formula & space group & theory & remark & result \\
\hline
LaRhAl$_3$ & I4mm & r2SCAN & - & free-carrier plasma energy without interband screening 4.66 eV; smallest principal value of unscreened ħω_p 3.82 eV; lowest-energy plasmon 13.90 eV; −ε′/ε″ (633 nm) 0.39; percentage of solar radiation absorbed by an opaque slab 37 %; visible light transmittance of a 10 nm film 31 % \\
AcRh$_2$Al$_5$ & Immm & r2SCAN & - & nearest-neighbour Rh–Al distance 2.36 angstrom; nearest-neighbour Ac–Rh distance 3.36 angstrom \\
Sc$_2$TiAgN & P4/mmm & r2SCAN & - & nearest-neighbour Ti–N distance 2.06 angstrom; nearest-neighbour Sc–N distance 2.22 angstrom; nearest-neighbour Sc–Ag distance 3.03 angstrom \\
C$_{32}$H$_{30}$Fe$_2$N$_4$O$_2$ & P-1 & r²SCAN+rVV10 & - & V$_{zz}$(Fe) 11.5 ×10²¹ V/m²; asymmetry parameter η of the Fe EFG tensor 0.04; V$_{zz}$(O) -16.6 ×10²¹ V/m²; asymmetry parameter η of the O EFG tensor 0.14; magnitude of C$_Q$(O) 10.3 MHz; maximum oxygen nuclear quadrupole resonance (NQR) frequency 3.07 MHz \\
Y$_4$SbAsS$_2$ & P2/m & r2SCAN & - & color coordinate L* 56; colour parameter a* -2; CIELAB yellow-blue coordinate b* -7; C* (CIELAB color) 7 \\
C10H10CdCl2N2S2 & C2/c & r²SCAN+rVV10 & - & 2p orbital population per N atom (occupied states) 3.6; barycentre of the filled part of the N 2p band referenced to the valence band edge E$_v$ -7.14 eV; 1s orbital population per H atom (occupied states) 0.6; barycentre of the filled part of the H 1s band referenced to the valence band edge E$_v$ -6.52 eV; 4d orbital population per Cd atom (occupied states) 10; barycentre of the filled part of the Cd 4d band referenced to the valence band edge E$_v$ -7.34 eV \\
Au$_2$Ga$_2$Sn & P6$_3$/mmc & r2SCAN & - & second-order elastic constant C$_{11}$ 115 GPa; second-order elastic constant C$_{12}$ 81.5 GPa; second-order elastic constant C$_{13}$ 59.2 GPa; second-order elastic constant C$_{33}$ 160 GPa; second-order elastic constant C$_{44}$ 29.7 GPa \\
Na$_2$MnSnS$_4$ & C2 & r²SCAN+rVV10 & - & energy separation to the next valence band of the same spin 0.33 eV \\
ThZnAsN & R-3m & r2SCAN & - & magnitude of C$_Q$(Zn) 7.88 MHz; maximum zinc nuclear quadrupole resonance (NQR) frequency 2.36 MHz; V$_{zz}$(As) 1.12 ×10²¹ V/m²; asymmetry parameter η of the As EFG tensor 0.00; magnitude of C$_Q$(As) 8.46 MHz; maximum arsenic nuclear quadrupole resonance (NQR) frequency 4.23 MHz \\
NaLi$_2$LaP$_2$ & P-3m1 & r²SCAN + SOC & - & valence-band spin-splitting energy 0.00 meV; spin-splitting parameter α of the valence band 0.00 eV Å; conduction-band spin splitting 0.00 meV; conduction-band spin-splitting coefficient α 0.00 eV Å \\
Mg$_4$IrAu$_2$ & R-3m & r2SCAN & metallic, and in good metals electrons carry most of the heat & B/G 2.24; longitudinal elastic wave velocity (v$_l$) 3.95 km s⁻¹; transverse sound velocity 2.09 km s⁻¹; Debye velocity 2.34 km s⁻¹; T$_{Debye}$ 264 K; minimum lattice thermal conductivity 0.65 W/(m·K) \\
La$_3$Ag$_2$Al$_7$ & R-3m & r2SCAN & - & ΔE$_f$ -0.50 eV atom⁻¹ \\